r²SCAN+rVV10 run on SnS2 (R-3m) finished: elastic modulus c11 = 135 GPa, elastic modulus c12 = 35.3 GPa, elastic modulus c13 = 10.9 GPa, elastic modulus c33 = 27.7 GPa, elastic modulus c44 = 9.1 GPa, elastic modulus c14 = -1.5 GPa
r2SCAN run on VFeRhZn (F4̄3m) finished: elastic modulus c11 = 228 GPa, elastic modulus c12 = 151 GPa, elastic modulus c44 = 103 GPa
r2SCAN run on Sr₃Zr₂O₇ (I4/mmm) finished: elastic modulus c11 = 290 GPa, elastic modulus c12 = 59.7 GPa, elastic modulus c13 = 76.3 GPa, elastic modulus c33 = 260 GPa, elastic modulus c44 = 67.2 GPa, elastic modulus c66 = 67.0 GPa
r2SCAN run on Cu3Ag (P4/nmm) finished: elastic modulus c11 = 201 GPa, elastic modulus c12 = 94.9 GPa, elastic modulus c13 = 133 GPa, elastic modulus c33 = 153 GPa, elastic modulus c44 = 75.5 GPa, elastic modulus c66 = 42.6 GPa
r2SCAN run on Y5Si2Sb (I4/mcm) finished: elastic modulus c11 = 118 GPa, elastic modulus c12 = 16.0 GPa, elastic modulus c13 = 51.2 GPa, elastic modulus c33 = 95.0 GPa, elastic modulus c44 = 47.8 GPa, elastic modulus c66 = 24.9 GPa
r2SCAN run on TmPdSn (P6̄2m) finished: elastic modulus c11 = 174 GPa, elastic modulus c12 = 68.6 GPa, elastic modulus c13 = 90.0 GPa, elastic modulus c33 = 130 GPa, elastic modulus c44 = 61.5 GPa
r²SCAN+rVV10 run on As₃Se₄ (C2/m) (remark: elastically unstable) finished: elastic modulus c44 = 10.4 GPa, elastic modulus c55 = 25.6 GPa, elastic modulus c66 = -17.2 GPa, elastic modulus c15 = -11.9 GPa, elastic modulus c25 = 13.8 GPa, elastic modulus c35 = -2.4 GPa
r2SCAN run on Hf₆AgAs₂ (P6̄2m) finished: elastic modulus c11 = 227 GPa, elastic modulus c12 = 90.2 GPa, elastic modulus c13 = 110 GPa, elastic modulus c33 = 176 GPa, elastic modulus c44 = 88.0 GPa
r2SCAN run on BaMg₂Ga₄Al (R3̄m) (remark: elastically unstable) finished: elastic modulus c11 = 56.4 GPa, elastic modulus c12 = 52.6 GPa, elastic modulus c13 = 20.0 GPa, elastic modulus c33 = 88.8 GPa, elastic modulus c44 = 29.0 GPa, elastic modulus c14 = -19.1 GPa
r2SCAN run on Pb₂GdAl₃O₈ (Pn3̄m) finished: elastic modulus c11 = 152 GPa, elastic modulus c12 = 85.7 GPa, elastic modulus c44 = 67.6 GPa
r2SCAN run on D022 MoNi₃ finished: elastic modulus c11 = 343 GPa, elastic modulus c12 = 227 GPa, elastic modulus c13 = 202 GPa, elastic modulus c33 = 353 GPa, elastic modulus c44 = 146 GPa, elastic modulus c66 = 116 GPa
r2SCAN run on NaNbO₂F₂ (P2₁/c) finished: elastic modulus c44 = 35.8 GPa, elastic modulus c55 = 20.9 GPa, elastic modulus c66 = 5.5 GPa, elastic modulus c15 = 0.1 GPa, elastic modulus c25 = 8.8 GPa, elastic modulus c35 = -4.5 GPa
r2SCAN run on NiCr₂S₄ (C2/m) finished: elastic modulus c44 = 70.8 GPa, elastic modulus c55 = 59.1 GPa, elastic modulus c66 = 38.9 GPa, elastic modulus c15 = -4.9 GPa, elastic modulus c25 = 15.7 GPa, elastic modulus c35 = 7.8 GPa
r2SCAN run on BaCoNiP2 (I-4m2) finished: elastic modulus c11 = 172 GPa, elastic modulus c12 = 17.8 GPa, elastic modulus c13 = 61.8 GPa, elastic modulus c33 = 122 GPa, elastic modulus c44 = 51.7 GPa, elastic modulus c66 = 46.7 GPa
r2SCAN run on MgAu₂F₁₂ (C2/c) finished: elastic modulus c44 = 13.1 GPa, elastic modulus c55 = 16.8 GPa, elastic modulus c66 = 24.8 GPa, elastic modulus c15 = 3.3 GPa, elastic modulus c25 = -1.8 GPa, elastic modulus c35 = 2.0 GPa
r2SCAN run on NaPr₂(SO₄)₂F₃ (C2/c) finished: elastic modulus c11 = 142 GPa, elastic modulus c12 = 47.9 GPa, elastic modulus c13 = 67.6 GPa, elastic modulus c22 = 173 GPa, elastic modulus c23 = 70.0 GPa, elastic modulus c33 = 152 GPa